Calculated properties

amorphous HfO2 with 6.7 OH per 100 Å² of surface, reaction O-H* + Hf(OtBu)4 → O-Hf(OtBu)3* + tBuOH (Hf(OtBu)4 = tetrakis(tert-butoxo)hafnium) at a full inhibitor layer of butanethiol (bound by BuSH + OH* → C4H9S* + H2O; 3.3 per nm²), 1.19 nm² cell
functional: r²SCAN+rVV10
remark: not checked against measurements; a surface atom is drawn up, over an unknown barrier; an unconfirmed saddle; one patch of a glass that a learned potential made
transition-state level, with the zero of energy at the separated reactants: 0.46 eV
shift of the transition-state energy by the inhibitor, inhibited less uninhibited surface, each at its best site: 2.54 eV

amorphous SiBCN with 8% H (modelled as Si28B24N54C8H10), reaction B-N + H2O → B-OH + H-N of one molecule with one B-N bond, at one 1.46 Å bond picked for a low transition state, with the attacked B bonded to 2 N and 1 C, and the leaving N to 1 B and 2 Si at angles of 109° and 114° to the bond
functional: r²SCAN+rVV10
remark: barely checked against measurements; the glass is a bond-switching model; this glass's gap and easiest reactions may be those of defects; probably about 0.2 eV too low, to judge by coupled cluster on molecules; the attacked bond doesn't fully break
saddle-point energy (isolated molecule + pristine glass taken as zero): 0.08 eV
E_act with respect to the molecule's most favorable state next to the bond: 0.86 eV

clean tungsten (110) surface, reaction [I]* + Hf(NMe2)4 → NMe2* + [I]Hf(NMe2)3 (Hf(NMe2)4 = tetrakis(dimethylamido)hafnium) at a full inhibitor layer of iodoethane (bound by EtI → C2H4* + I* + ½ H2; 2.7 per nm²), less one molecule per cell,, 1.48 nm² cell
functional: optB88-vdW//r²SCAN+rVV10
remark: not checked against measurements; from a constrained structure, not a true saddle; the reference layer relaxed to a lower form
transition-state level, with the zero of energy at the separated reactants: -0.11 eV
energy barrier with respect to the adsorbed state: 1.01 eV

amorphous Al2O3 with 7.2 OH per nm², reaction O-[C3H9Si]* + GaCl3 → O-GaCl2* + [C3H9Si]Cl at a full inhibitor layer of (dimethylamino)trimethylsilane (bound by SiMe3(NMe2) + H* → SiC3H9* + C2H7N; 2.7 per nm²), 1.11 nm² cell
functional: r²SCAN+rVV10
remark: not checked against measurements; one patch of a glass that a learned potential made; the slab has a lower form
transition-state level, with the zero of energy at the separated reactants: 0.24 eV
energy barrier with respect to the adsorbed state: 1.57 eV
energy change of reaction from isolated reactants to adsorbed products: -0.08 eV
ΔE, separated reactants → separated products: 0.07 eV

amorphous Si3N4 film surface with NH2 and NH site densities of 4.3 and 4.3 nm⁻², respectively, reaction [C2H3O2]* + Mo(CO)6 → [C2H3O2]Mo(CO)5* + CO at a full inhibitor layer of acetic acid (bound by AcOH + NH2* → C2H3O2* + NH3; 4.3 per nm²), 1.16 nm² cell
functional: HSE06-D3(BJ)//r²SCAN+rVV10
remark: not checked against measurements; its edge-sharing tetrahedra may be unusually reactive; one patch of a glass that a learned potential made; the slab has a lower form
transition-state level, with the zero of energy at the separated reactants: 0.77 eV
energy barrier with respect to the adsorbed state: 1.41 eV
energy change of reaction from isolated reactants to adsorbed products: 0.49 eV
ΔE, separated reactants → separated products: 0.20 eV

amorphous SiO2 with 4.1 OH per 100 Å² of surface, reaction O-H* + Hf(OtBu)4 → O-Hf(OtBu)3* + tBuOH (Hf(OtBu)4 = tetrakis(tert-butoxo)hafnium) at a full inhibitor layer of bis(dimethylamino)dimethylsilane (bound by SiMe2(NMe2)2 + H* → SiC4H12N* + C2H7N; 2.1 per nm²), less one molecule per cell,, 1.45 nm² cell
functional: r²SCAN+rVV10
remark: not checked against measurements; one patch of a glass that a learned potential made; the reference layer relaxed to a lower form; the slab has a lower form
transition-state level, with the zero of energy at the separated reactants: -0.49 eV
energy change of reaction from isolated reactants to adsorbed products: -0.89 eV
ΔE, separated reactants → separated products: -0.57 eV

amorphous Zr2Al2O7, reaction Al-O + NH3 → Al-NH2 + H-O of one molecule with one Al-O bond, at one 1.83 Å bond picked for a low transition state, with the attacked Al bonded to 5 O, and the leaving O to 2 Al and 1 Zr at angles of 111° and 127° to the bond
functional: r²SCAN on r²SCAN+rVV10 geometries
remark: barely checked against measurements; a learned potential made the glass; other bonds change too; probably about 0.2 eV too low, to judge by coupled cluster on molecules; the search is unsure in glasses with a metal; the attacked bond doesn't fully break
saddle-point energy (isolated molecule + pristine glass taken as zero): 1.32 eV
E_act with respect to the molecule's most favorable state next to the bond: 1.30 eV

bare (001) face of TiSi2 in the C54 structure (Strukturbericht notation), reaction [C4H9S]* + Hf(NMe2)4 → NMe2* + [C4H9S]Hf(NMe2)3 (Hf(NMe2)4 = tetrakis(dimethylamido)hafnium) at a full inhibitor layer of butanethiol (bound by BuSH → C4H9S* + H*; 5.1 per nm²), 1.57 nm² cell
functional: r²SCAN+rVV10
remark: not checked against measurements; from a constrained structure, not a true saddle; the slab has a lower form
transition-state level, with the zero of energy at the separated reactants: 3.85 eV
energy barrier with respect to the adsorbed state: 4.44 eV

clean NiSi(010) facet (space group No. 62 in the Pnma setting, shortest lattice vector b), reaction MoCl5 → MoCl4* + Cl* at a full inhibitor layer of aniline (bound by aniline → C6H6N* + H*; 2.7 per nm²), 1.13 nm² cell
functional: r²SCAN+rVV10
remark: not checked against measurements; an unconfirmed saddle; the slab has a lower form
transition-state level, with the zero of energy at the separated reactants: -2.30 eV
energy barrier with respect to the adsorbed state: 0.36 eV

clean cobalt (0001) surface, reaction Hf(NMe2)4 → Hf(NMe2)3* + NMe2* (Hf(NMe2)4 = tetrakis(dimethylamido)hafnium) at a full inhibitor layer of 3-hexyne (bound by hexyne → C6H9* + ½ H2; 3.4 per nm²), less one molecule per cell,, 1.47 nm² cell
functional: rev-vdW-DF2//r²SCAN+rVV10
remark: not checked against measurements; from a constrained structure, not a true saddle
transition-state level, with the zero of energy at the separated reactants: 1.46 eV
energy barrier with respect to the adsorbed state: 2.17 eV

amorphous phosphosilicate with a 1:8 phosphorus-to-silicon atom ratio (represented by Si32P4O74), reaction P-O + HF → P-F + H-O of one molecule with one P-O bond, at one 1.59 Å bond picked for a low product, with the attacked P bonded to 4 O, and the leaving O to 2 P at an angle of 132° to the bond
functional: PBE0-D3(BJ) on r²SCAN+rVV10 geometries
remark: barely checked against measurements; the glass is a bond-switching model; other bonds change too; probably about 0.2 eV too low, to judge by coupled cluster on molecules; the highest of 2 saddles; the H passes by way of another atom; a higher saddle may lie on the way
saddle-point energy (isolated molecule + pristine glass taken as zero): 1.02 eV
E_act with respect to the molecule's most favorable state next to the bond: 1.65 eV

amorphous hydrogenated silicon carbonitride (a-SiCN:H) containing 39 at.% hydrogen (Si36N22C28H54 model), reaction Si-CH3 + H2O → Si-OH + CH4 of one molecule with one Si-CH3 bond, at one 1.85 Å bond picked for a low product, with the attacked Si bonded to 2 N and 2 C, and the leaving C to 3 H and 1 Si at angles of 108°, 110° and 114° to the bond
functional: r²SCAN on r²SCAN+rVV10 geometries
remark: barely checked against measurements; the glass is a bond-switching model; probably about 0.2 eV too low, to judge by coupled cluster on molecules
saddle-point energy (isolated molecule + pristine glass taken as zero): 2.72 eV
E_act with respect to the molecule's most favorable state next to the bond: 3.00 eV

clean molybdenum (110) surface, reaction Ru(EtCp)2 → Ru(EtCp)* + EtCp* (Ru(EtCp)2 = bis(ethylcyclopentadienyl)ruthenium) at a full inhibitor layer of butanal (bound by butanal → C4H7O* + ½ H2; 5.9 per nm²), less one molecule per cell,, 1.54 nm² cell
functional: optB88-vdW//r²SCAN+rVV10
remark: not checked against measurements; from a constrained structure, not a true saddle; the inhibitors move aside, over an unknown barrier
transition-state level, with the zero of energy at the separated reactants: 6.21 eV
energy barrier with respect to the adsorbed state: 7.11 eV
shift of the transition-state energy by the inhibitor, inhibited less uninhibited surface, each at its best site: 8.38 eV

clean copper (111) surface, reaction MoCl5 → MoCl4* + Cl* at a full inhibitor layer of acetylacetone (enol) (bound by Hacac → C5H7O2* + ½ H2; 2.7 per nm²), less one molecule per cell,, 1.48 nm² cell
functional: r²SCAN+rVV10
remark: not checked against measurements; an unconfirmed saddle
transition-state level, with the zero of energy at the separated reactants: -3.98 eV
energy barrier with respect to the adsorbed state: 0.32 eV
shift of the transition-state energy by the inhibitor, inhibited less uninhibited surface, each at its best site: -0.41 eV

BPSG oxide with atomic ratios B/Si = 3/14 and P/Si = 2/14 (simulation cell Si28B6P4O75), reaction P=O + NH3 → P(NH2)-OH of one molecule with one P=O bond, at one 1.46 Å bond picked for a low product, with the attacked P bonded to 4 O, and the double bond's O to 1 P
functional: r²SCAN+rVV10
remark: barely checked against measurements; the glass is a bond-switching model; probably about 0.2 eV too low, to judge by coupled cluster on molecules
saddle-point energy (isolated molecule + pristine glass taken as zero): 1.96 eV

TiN(100) (clean surface), reaction [C4H7O]* + Hf(NMe2)4 → NMe2* + [C4H7O]Hf(NMe2)3* (Hf(NMe2)4 = tetrakis(dimethylamido)hafnium) at a full inhibitor layer of butanal (bound by butanal → C4H7O* + ½ H2; 5.6 per nm²), less one molecule per cell,, 1.78 nm² cell
functional: optB88-vdW//r²SCAN+rVV10
remark: not checked against measurements; an unconfirmed saddle
transition-state level, with the zero of energy at the separated reactants: 0.79 eV
energy barrier with respect to the adsorbed state: 1.83 eV

OSG (SiCOH) with two methyl groups per three Si atoms (modeled as Si27C18O45H54), reaction Si-O + HBr → Si-Br + H-O of one molecule with one Si-O bond, at one 1.61 Å bond picked as typical, with the attacked Si bonded to 4 O, and the leaving O to 2 Si at an angle of 145° to the bond
functional: r²SCAN on r²SCAN+rVV10 geometries
remark: barely checked against measurements; the glass is a bond-switching model; probably about 0.2 eV too low, to judge by coupled cluster on molecules
saddle-point energy (isolated molecule + pristine glass taken as zero): 1.53 eV
E_act with respect to the molecule's most favorable state next to the bond: 1.73 eV

4H-SiC(000-1) with single-bilayer steps and hydrogen passivation everywhere but the reaction site, reaction C3H8(g) → CH(CH3)2* + H* (dissociative adsorption) at two neighbouring atoms of a step's edge (bare Si and bare Si), 2.62 nm² cell
functional: HSE06-D3(BJ)//r²SCAN+rVV10
remark: r2SCAN+rVV10 missed its lab check on barriers; a spin crossing wasn't calculated; a structure isn't fully relaxed; its electronic state is in doubt
ΔE‡ measured from the infinitely separated reactants: 0.54 eV

CaMgSi2O6 in the amorphous state, reaction Mg-O + H2O → Mg-OH + H-O of one molecule with one Mg-O bond, mean over 3 typical bonds
functional: rev-vdW-DF2 on r²SCAN+rVV10 geometries
remark: barely checked against measurements; a learned potential made the glass; probably about 0.2 eV too low, to judge by coupled cluster on molecules; the search is unsure in glasses with a metal; at some sites the attacked bond doesn't fully break
saddle-point energy (isolated molecule + pristine glass taken as zero): 1.05 eV

clean Si0.75Ge0.25(001)-2×1, strained to the lattice of Si (−1.0%), reaction PH3(g) → PH2* + H* (dissociative adsorption) at the two atoms of one dimer (bare Ge and bare Ge), 2.36 nm² cell
functional: r²SCAN+rVV10
remark: this method missed its lab check on barriers; one random arrangement of the alloy
ΔE‡ measured from the infinitely separated reactants: -0.18 eV
reverse activation barrier E_a(rev): 1.42 eV

SrTiO3 in the amorphous state, reaction Ti-O + H2O → Ti-OH + H-O of one molecule with one Ti-O bond, at one 1.96 Å bond picked for a low product, with the attacked Ti bonded to 5 O, and the leaving O to 2 Ti and 1 Sr at angles of 103° and 121° to the bond
functional: rev-vdW-DF2 on r²SCAN+rVV10 geometries
remark: barely checked against measurements; a learned potential made the glass; other bonds change too; probably about 0.2 eV too low, to judge by coupled cluster on molecules; the search is unsure in glasses with a metal; the attacked bond doesn't fully break
saddle-point energy (isolated molecule + pristine glass taken as zero): 0.59 eV
E_act with respect to the molecule's most favorable state next to the bond: 0.44 eV

OSG (SiCOH) with one methyl group per Si atom (modeled as Si22C22O33H66), reaction Si-CH3 + H2O → Si-OH + CH4 of one molecule with one Si-CH3 bond, at one 1.84 Å bond picked as typical, with the attacked Si bonded to 3 O and 1 C, and the leaving C to 3 H and 1 Si at angles of 109°, 111° and 113° to the bond
functional: r²SCAN+rVV10
remark: barely checked against measurements; the glass is a bond-switching model; probably about 0.2 eV too low, to judge by coupled cluster on molecules
saddle-point energy (isolated molecule + pristine glass taken as zero): 1.83 eV
E_act with respect to the molecule's most favorable state next to the bond: 1.97 eV

(0001) surface of wurtzite CoO bearing 5.7 bridging OH groups per square nanometre, representing cobalt native oxide, reaction [C5H7O2]* + HfCl4 → Cl* + [C5H7O2]HfCl3* at a full inhibitor layer of acetylacetone (enol) (bound by Hacac + OH* → C5H7O2* + H2O; 2.8 per nm²), 1.40 nm² cell
functional: optB88-vdW//r²SCAN+rVV10
remark: not checked against measurements; from a constrained structure, not a true saddle; this method nearly closes the oxide's gap
transition-state level, with the zero of energy at the separated reactants: -1.48 eV
energy barrier with respect to the adsorbed state: 0.68 eV

hydrogenated amorphous silicon carbide (a-SiC:H, 42 at.% H, Si40C44H60 cell), reaction Si-H + H2 → Si-H + H2 of one molecule with one Si-H bond, at one 1.48 Å bond picked as typical, with the attacked Si bonded to H at 1.48, C at 1.84, C at 1.88 and C at 1.95 Å, and the leaving H to 1 Si
functional: r²SCAN on r²SCAN+rVV10 geometries
remark: barely checked against measurements; the glass is a bond-switching model; other bonds change too; probably about 0.2 eV too low, to judge by coupled cluster on molecules
saddle-point energy (isolated molecule + pristine glass taken as zero): 2.89 eV
E_act with respect to the molecule's most favorable state next to the bond: 2.71 eV

amorphous Ta2O5 with 4.7 OH per 100 Å² of surface, reaction O-H* + HfCl4 → O-HfCl3* + HCl at a full inhibitor layer of (dimethylamino)trimethylsilane (bound by SiMe3(NMe2) + H* → SiC3H9* + C2H7N; 3.9 per nm²), 1.27 nm² cell
functional: rev-vdW-DF2//r²SCAN+rVV10
remark: not checked against measurements; a higher saddle may lie on the way; an unconfirmed saddle; one patch of a glass that a learned potential made; the slab has a lower form
transition-state level, with the zero of energy at the separated reactants: 2.74 eV
energy barrier with respect to the adsorbed state: 3.14 eV
shift of the transition-state energy by the inhibitor, inhibited less uninhibited surface, each at its best site: 3.87 eV

bare Ru(0001), reaction HfCp(NMe2)3 → C11H22HfN3* + H* (by C-H scission; HfCp(NMe2)3 = (cyclopentadienyl)tris(dimethylamido)hafnium) at a full inhibitor layer of 1,2,4-triazole (bound by triazole → C2H3N3*; 3.8 per nm²), less one molecule per cell,, 1.57 nm² cell
functional: rev-vdW-DF2//r²SCAN+rVV10
remark: not checked against measurements
transition-state level, with the zero of energy at the separated reactants: -0.11 eV
energy barrier with respect to the adsorbed state: 0.93 eV
shift of the transition-state energy by the inhibitor, inhibited less uninhibited surface, each at its best site: 2.22 eV
energy change of reaction from isolated reactants to adsorbed products: -0.97 eV